Calculated properties

compound & system & functional & remark & result \\
\hline
gaseous ScCl3(NCMe) & name: (acetonitrile)trichloroscandium & G0W0@ωB97X-D3(BJ)//ωB97X-D3(BJ) & not checked against measurements & binding energy of occupied level 7 counted down from the HOMO, degenerate levels counted once 16.8 eV; binding energy of occupied level 8 counted down from the HOMO, degenerate levels counted once 17.8 eV; binding energy of occupied level 9 counted down from the HOMO, degenerate levels counted once 19.3 eV; binding energy of occupied level 10 counted down from the HOMO, degenerate levels counted once 23.5 eV; binding energy of occupied level 11 counted down from the HOMO, degenerate levels counted once 26.8 eV; binding energy of occupied level 12 counted down from the HOMO, degenerate levels counted once 30.9 eV \\
gaseous IrF & name: iridium monofluoride & G0W0@ωB97X-D3(BJ)//ωB97X-D3(BJ) & not checked against measurements & binding energy of occupied level 7 counted down from the HOMO, degenerate levels counted once 10.6 eV; binding energy of occupied level 8 counted down from the HOMO, degenerate levels counted once 11.1 eV; binding energy of occupied level 9 counted down from the HOMO, degenerate levels counted once 13.8 eV; binding energy of occupied level 10 counted down from the HOMO, degenerate levels counted once 14.5 eV; binding energy of occupied level 11 counted down from the HOMO, degenerate levels counted once 14.7 eV; binding energy of occupied level 12 counted down from the HOMO, degenerate levels counted once 15.4 eV \\
gaseous VO(OiPr) & name: isopropoxooxovanadium & G0W0@ωB97X-D3(BJ)//ωB97X-D3(BJ) & not checked against measurements & binding energy of occupied level 7 counted down from the HOMO, degenerate levels counted once 13.0 eV; binding energy of occupied level 8 counted down from the HOMO, degenerate levels counted once 13.7 eV; binding energy of occupied level 9 counted down from the HOMO, degenerate levels counted once 13.9 eV; binding energy of occupied level 10 counted down from the HOMO, degenerate levels counted once 14.8 eV; binding energy of occupied level 11 counted down from the HOMO, degenerate levels counted once 15.5 eV; binding energy of occupied level 12 counted down from the HOMO, degenerate levels counted once 16.2 eV \\
gaseous CoO2 & name: cobalt dioxide & G0W0@ωB97X-D3(BJ)//ωB97X-D3(BJ) & not checked against measurements; a ground state's spin is unsure; spin-contaminated & binding energy of occupied level 7 counted down from the HOMO, degenerate levels counted once 12.4 eV; binding energy of occupied level 8 counted down from the HOMO, degenerate levels counted once 12.4 eV; binding energy of occupied level 9 counted down from the HOMO, degenerate levels counted once 12.7 eV; binding energy of occupied level 10 counted down from the HOMO, degenerate levels counted once 13.0 eV; binding energy of occupied level 11 counted down from the HOMO, degenerate levels counted once 14.4 eV; binding energy of occupied level 12 counted down from the HOMO, degenerate levels counted once 14.4 eV \\
gaseous BH(NH2) & name: amidohydridoboron & G0W0@ωB97X-D3(BJ)//ωB97X-D3(BJ) & not checked against measurements & binding energy of occupied level 7 counted down from the HOMO, degenerate levels counted once 28.0 eV \\
gaseous Si(OMe)3 & name: trimethoxosilicon & G0W0@ωB97X-D3(BJ)//ωB97X-D3(BJ) & not checked against measurements & binding energy of occupied level 7 counted down from the HOMO, degenerate levels counted once 15.2 eV; binding energy of occupied level 8 counted down from the HOMO, degenerate levels counted once 15.3 eV; binding energy of occupied level 9 counted down from the HOMO, degenerate levels counted once 15.8 eV; binding energy of occupied level 10 counted down from the HOMO, degenerate levels counted once 16.0 eV; binding energy of occupied level 11 counted down from the HOMO, degenerate levels counted once 16.6 eV; binding energy of occupied level 12 counted down from the HOMO, degenerate levels counted once 18.0 eV \\
gaseous Zn(OiPr) & name: isopropoxozinc & G0W0@ωB97X-D3(BJ)//ωB97X-D3(BJ) & not checked against measurements & binding energy of occupied level 7 counted down from the HOMO, degenerate levels counted once 13.8 eV; binding energy of occupied level 8 counted down from the HOMO, degenerate levels counted once 14.6 eV; binding energy of occupied level 9 counted down from the HOMO, degenerate levels counted once 15.0 eV; binding energy of occupied level 10 counted down from the HOMO, degenerate levels counted once 15.8 eV; binding energy of occupied level 11 counted down from the HOMO, degenerate levels counted once 17.2 eV; binding energy of occupied level 12 counted down from the HOMO, degenerate levels counted once 17.3 eV \\
gaseous Se(NEtMe)(OH) & name: (ethylmethylamido)(hydroxo)selenium & G0W0@ωB97X-D3(BJ)//ωB97X-D3(BJ) & - & binding energy of occupied level 7 counted down from the HOMO, degenerate levels counted once 13.4 eV; binding energy of occupied level 8 counted down from the HOMO, degenerate levels counted once 14.1 eV; binding energy of occupied level 9 counted down from the HOMO, degenerate levels counted once 14.3 eV; binding energy of occupied level 10 counted down from the HOMO, degenerate levels counted once 15.3 eV; binding energy of occupied level 11 counted down from the HOMO, degenerate levels counted once 15.7 eV; binding energy of occupied level 12 counted down from the HOMO, degenerate levels counted once 16.2 eV \\
gaseous Ni(CO)4 & name: tetracarbonylnickel & G0W0@ωB97X-D3(BJ)//ωB97X-D3(BJ) & not checked against measurements & binding energy of occupied level 7 counted down from the HOMO, degenerate levels counted once 19.6 eV; binding energy of occupied level 8 counted down from the HOMO, degenerate levels counted once 35.3 eV \\
gaseous Si(allyl)(OMe)3 & name: (allyl)trimethoxysilane & G0W0@ωB97X-D3(BJ)//ωB97X-D3(BJ) & - & binding energy of occupied level 7 counted down from the HOMO, degenerate levels counted once 13.1 eV; binding energy of occupied level 8 counted down from the HOMO, degenerate levels counted once 13.8 eV; binding energy of occupied level 9 counted down from the HOMO, degenerate levels counted once 14.6 eV; binding energy of occupied level 10 counted down from the HOMO, degenerate levels counted once 15.1 eV; binding energy of occupied level 11 counted down from the HOMO, degenerate levels counted once 15.4 eV; binding energy of occupied level 12 counted down from the HOMO, degenerate levels counted once 15.5 eV \\
gaseous MoSCl & name: chlorosulfidomolybdenum & G0W0@ωB97X-D3(BJ)//ωB97X-D3(BJ) & not checked against measurements & binding energy of occupied level 7 counted down from the HOMO, degenerate levels counted once 11.1 eV; binding energy of occupied level 8 counted down from the HOMO, degenerate levels counted once 11.3 eV; binding energy of occupied level 9 counted down from the HOMO, degenerate levels counted once 12.1 eV; binding energy of occupied level 10 counted down from the HOMO, degenerate levels counted once 12.4 eV; binding energy of occupied level 11 counted down from the HOMO, degenerate levels counted once 13.2 eV; binding energy of occupied level 12 counted down from the HOMO, degenerate levels counted once 13.5 eV \\
gaseous SiH3(hfac) & name: (hexafluoroacetylacetonato)silane & G0W0@ωB97X-D3(BJ)//ωB97X-D3(BJ) & - & binding energy of occupied level 7 counted down from the HOMO, degenerate levels counted once 15.1 eV; binding energy of occupied level 8 counted down from the HOMO, degenerate levels counted once 15.3 eV; binding energy of occupied level 9 counted down from the HOMO, degenerate levels counted once 15.7 eV; binding energy of occupied level 10 counted down from the HOMO, degenerate levels counted once 15.8 eV; binding energy of occupied level 11 counted down from the HOMO, degenerate levels counted once 16.3 eV; binding energy of occupied level 12 counted down from the HOMO, degenerate levels counted once 16.4 eV \\
gaseous SiH2(NEt2) & name: (diethylamido)dihydridosilicon & G0W0@ωB97X-D3(BJ)//ωB97X-D3(BJ) & not checked against measurements & binding energy of occupied level 7 counted down from the HOMO, degenerate levels counted once 12.6 eV; binding energy of occupied level 8 counted down from the HOMO, degenerate levels counted once 12.9 eV; binding energy of occupied level 9 counted down from the HOMO, degenerate levels counted once 13.4 eV; binding energy of occupied level 10 counted down from the HOMO, degenerate levels counted once 13.6 eV; binding energy of occupied level 11 counted down from the HOMO, degenerate levels counted once 14.5 eV; binding energy of occupied level 12 counted down from the HOMO, degenerate levels counted once 14.6 eV \\
gaseous AlMe(SMe) & name: (methanethiolato)(methyl)aluminium & G0W0@ωB97X-D3(BJ)//ωB97X-D3(BJ) & not checked against measurements & binding energy of occupied level 7 counted down from the HOMO, degenerate levels counted once 13.1 eV; binding energy of occupied level 8 counted down from the HOMO, degenerate levels counted once 13.4 eV; binding energy of occupied level 9 counted down from the HOMO, degenerate levels counted once 14.1 eV; binding energy of occupied level 10 counted down from the HOMO, degenerate levels counted once 15.0 eV; binding energy of occupied level 11 counted down from the HOMO, degenerate levels counted once 15.1 eV; binding energy of occupied level 12 counted down from the HOMO, degenerate levels counted once 20.1 eV \\
gaseous FeOCl & name: chlorooxoiron & G0W0@ωB97X-D3(BJ)//ωB97X-D3(BJ) & not checked against measurements; a ground state's spin is unsure & binding energy of occupied level 7 counted down from the HOMO, degenerate levels counted once 12.8 eV; binding energy of occupied level 8 counted down from the HOMO, degenerate levels counted once 13.8 eV; binding energy of occupied level 9 counted down from the HOMO, degenerate levels counted once 16.0 eV; binding energy of occupied level 10 counted down from the HOMO, degenerate levels counted once 16.0 eV; binding energy of occupied level 11 counted down from the HOMO, degenerate levels counted once 16.3 eV; binding energy of occupied level 12 counted down from the HOMO, degenerate levels counted once 24.6 eV \\
gaseous Ta(NEtMe) & name: (ethylmethylamido)tantalum & G0W0@ωB97X-D3(BJ)//ωB97X-D3(BJ) & not checked against measurements & binding energy of occupied level 7 counted down from the HOMO, degenerate levels counted once 11.7 eV; binding energy of occupied level 8 counted down from the HOMO, degenerate levels counted once 12.7 eV; binding energy of occupied level 9 counted down from the HOMO, degenerate levels counted once 13.3 eV; binding energy of occupied level 10 counted down from the HOMO, degenerate levels counted once 14.1 eV; binding energy of occupied level 11 counted down from the HOMO, degenerate levels counted once 14.3 eV; binding energy of occupied level 12 counted down from the HOMO, degenerate levels counted once 15.0 eV \\
gaseous IrMeCl2 & name: dichloro(methyl)iridium & G0W0@ωB97X-D3(BJ)//ωB97X-D3(BJ) & not checked against measurements & binding energy of occupied level 7 counted down from the HOMO, degenerate levels counted once 12.1 eV; binding energy of occupied level 8 counted down from the HOMO, degenerate levels counted once 12.4 eV; binding energy of occupied level 9 counted down from the HOMO, degenerate levels counted once 12.4 eV; binding energy of occupied level 10 counted down from the HOMO, degenerate levels counted once 12.8 eV; binding energy of occupied level 11 counted down from the HOMO, degenerate levels counted once 13.0 eV; binding energy of occupied level 12 counted down from the HOMO, degenerate levels counted once 13.6 eV \\
gaseous ZrCl3(OMe) & name: trichloro(methoxo)zirconium & G0W0@ωB97X-D3(BJ)//ωB97X-D3(BJ) & not checked against measurements & binding energy of occupied level 7 counted down from the HOMO, degenerate levels counted once 13.2 eV; binding energy of occupied level 8 counted down from the HOMO, degenerate levels counted once 16.5 eV; binding energy of occupied level 9 counted down from the HOMO, degenerate levels counted once 16.5 eV; binding energy of occupied level 10 counted down from the HOMO, degenerate levels counted once 22.9 eV; binding energy of occupied level 11 counted down from the HOMO, degenerate levels counted once 24.4 eV; binding energy of occupied level 12 counted down from the HOMO, degenerate levels counted once 31.0 eV \\
gaseous GeCl3(OAc) & name: (acetato)trichlorogermane & G0W0@ωB97X-D3(BJ)//ωB97X-D3(BJ) & - & binding energy of occupied level 7 counted down from the HOMO, degenerate levels counted once 13.9 eV; binding energy of occupied level 8 counted down from the HOMO, degenerate levels counted once 14.2 eV; binding energy of occupied level 9 counted down from the HOMO, degenerate levels counted once 14.5 eV; binding energy of occupied level 10 counted down from the HOMO, degenerate levels counted once 15.0 eV; binding energy of occupied level 11 counted down from the HOMO, degenerate levels counted once 15.1 eV; binding energy of occupied level 12 counted down from the HOMO, degenerate levels counted once 16.6 eV \\
gaseous Ni(OH)(dmamp) & name: (1-dimethylamino-2-methyl-2-propoxo)(hydroxo)nickel & G0W0@ωB97X-D3(BJ)//ωB97X-D3(BJ) & not checked against measurements & binding energy of occupied level 7 counted down from the HOMO, degenerate levels counted once 10.0 eV; binding energy of occupied level 8 counted down from the HOMO, degenerate levels counted once 10.2 eV; binding energy of occupied level 9 counted down from the HOMO, degenerate levels counted once 10.3 eV; binding energy of occupied level 10 counted down from the HOMO, degenerate levels counted once 10.5 eV; binding energy of occupied level 11 counted down from the HOMO, degenerate levels counted once 11.2 eV; binding energy of occupied level 12 counted down from the HOMO, degenerate levels counted once 11.7 eV \\
gaseous AsH2(tBu) & name: (tert-butyl)arsine & G0W0@ωB97X-D3(BJ)//ωB97X-D3(BJ) & - & binding energy of occupied level 7 counted down from the HOMO, degenerate levels counted once 15.3 eV; binding energy of occupied level 8 counted down from the HOMO, degenerate levels counted once 15.5 eV; binding energy of occupied level 9 counted down from the HOMO, degenerate levels counted once 17.8 eV \\
gaseous SiH(OEt) & name: ethoxohydridosilicon & G0W0@ωB97X-D3(BJ)//ωB97X-D3(BJ) & - & binding energy of occupied level 7 counted down from the HOMO, degenerate levels counted once 16.5 eV; binding energy of occupied level 8 counted down from the HOMO, degenerate levels counted once 17.9 eV \\
gaseous Mo(CO)4(py) & name: tetracarbonyl(pyridine)molybdenum & G0W0@ωB97X-D3(BJ)//ωB97X-D3(BJ) & not checked against measurements & binding energy of occupied level 7 counted down from the HOMO, degenerate levels counted once 13.6 eV; binding energy of occupied level 8 counted down from the HOMO, degenerate levels counted once 14.0 eV; binding energy of occupied level 9 counted down from the HOMO, degenerate levels counted once 14.1 eV; binding energy of occupied level 10 counted down from the HOMO, degenerate levels counted once 14.4 eV; binding energy of occupied level 11 counted down from the HOMO, degenerate levels counted once 15.0 eV; binding energy of occupied level 12 counted down from the HOMO, degenerate levels counted once 15.0 eV \\
gaseous Ta(CF3)F4 & name: tetrafluoro(trifluoromethyl)tantalum & G0W0@ωB97X-D3(BJ)//ωB97X-D3(BJ) & not checked against measurements & binding energy of occupied level 7 counted down from the HOMO, degenerate levels counted once 17.4 eV; binding energy of occupied level 8 counted down from the HOMO, degenerate levels counted once 17.9 eV; binding energy of occupied level 9 counted down from the HOMO, degenerate levels counted once 18.2 eV; binding energy of occupied level 10 counted down from the HOMO, degenerate levels counted once 19.8 eV; binding energy of occupied level 11 counted down from the HOMO, degenerate levels counted once 20.7 eV; binding energy of occupied level 12 counted down from the HOMO, degenerate levels counted once 23.9 eV \\